DFT results

## rhombohedral TlDy2InSe4 in R-3m, H at an interstitial site
a hydrogen-like model (on r2SCAN+rVV10's band mass) results
remark: a hydrogen-like estimate; 4f levels left out
acceptor ionisation energy (E_A − E_V): 0.01 eV
ionization energy of the deepest defect level, measured from the nearer band edge: 0.01 eV

## cubic Mg4Ru3Pt9 in Pm-3m
r²SCAN results
magnetic moment per atom: 0.00 μB per atom

## hexagonal CsTh2Te3 in P63/mmc, (0001) slab
r²SCAN results
vacuum work function: 1.71 eV

## trigonal InSiAsO6 in P312
r²SCAN results
ε_elec from r2SCAN: 3.70